Computed values

1. manganese ditelluride (Cmcm), neutral tellurium on the manganese site (Te_Mn), manganese-rich, 24 atoms/cell: r2SCAN+rVV10 (remark: doubtful: it includes the strain energy of another functional's geometry) defect formation energy 2.83 eV